First-principles data

At the HSE06-D3(BJ)//r²SCAN+rVV10 level, a neutral Zn atom on Al's site in bare AlAs (001) slab with a c(4×4)β surface reconstruction (slab model with a 1.28 nm² lateral cell) (remark: r2SCAN+rVV10 missed its lab check; a carrier lies partly on the slab's underside; its electronic state is in doubt; may include the trapping of the dopant's carrier) shows a subsurface segregation energy from the ninth to the third atomic plane (negative if favourable) of -0.68 eV, an E_seg from atomic layer 9 to atomic layer 5 (negative if favourable) of -0.16 eV and a segregation energy from the ninth to the seventh atomic layer (negative if favourable) of -0.02 eV.